With DFT (r2SCAN), we obtain for Ba1 Cl1 F4 Tl1 (C2/m, no. 12) a mean atomic volume of 24.6 Å^3/atom.
Calculations on Ir4 P3 Sr1 (P4/mmm, no. 123) with DFT (r2SCAN) yield a mean atomic volume of 16.9 Å^3/atom.
Calculations on Ca2 Ni1 Si3 (Fmmm, no. 69) with DFT (r2SCAN) yield a mean atomic volume of 19.9 Å^3/atom.
With r2SCAN+rVV10, we obtain for Cd1 Pb2 S6 U1 (R3, no. 146) a mean atomic volume of 25.3 Å^3/atom.